Formula & Space group & Case & Method & Remark & Result & experiment \\
\hline
LiPd2Sn & Fm-3m & - & PET-OMAD-S (machine-learned potential) & - & bulk modulus 116 GPa & - \\
LaMg2 & Fd-3m, no. 227 & - & DFT-PBE & - & density of states within about 0.2 eV of the Fermi level 0.957 states/eV per atom & - \\
3C-SiC & F-43m & +0.8% uniaxial strain along [110] & EDIP (force field) & - & energy relative to the unstrained cell 0.781 meV/atom; uniaxial stress, positive in tension 2.997 GPa & - \\
cubic BN & - & -2% equibiaxial strain in (110) & HSE06@PBE & - & calculated band gap 5.63 eV & unstrained BN (zincblende, F-43m): band gap = 6.4 eV (300 K, indirect) \\
graphite (C) & P63/mmc, no. 194 & external pressure of 4 GPa & LAK & - & calculated band gap 0.00 eV & C (graphite, P63/mmc) at ambient pressure: band gap = 0.0 eV (0 K) \\
purple plague (AuAl2) & Fm-3m, no. 225 & +1.6% biaxial strain in (110), no Poisson relaxation & EAM (force field) & - & energy relative to the unstrained cell 3.336 meV/atom; mean in-plane stress, positive in tension 1.648 GPa & - \\
SrMoSe4 & I41/a, no. 88 & - & DFT-PBEsol & doubtful: the gap is so narrow that the bands may be inverted & hole mass (harmonic mean over directions) 0.811 m_e & - \\
RuS2 & P42/mnm, no. 136 & - & r2SCAN+D3(BJ) & - & density of states within about 0.2 eV of the Fermi level 0.346 states/eV per atom & - \\